Simulation summary

amorphous HfO2 surface bearing 6.7 OH groups per nm², reaction [C4H9S]* + GaMe3 → Me* + [C4H9S]GaMe2 (GaMe3 = trimethylgallium) at a full inhibitor layer of butanethiol (bound by BuSH + OH* → C4H9S* + H2O; 3.3 per nm²), less one molecule per cell,, 1.19 nm² supercell | ωB97M-V//r²SCAN+rVV10 (remark: not checked against measurements; one patch of a glass that a learned potential made) | energy of the separated products relative to the separated reactants: 1.91 eV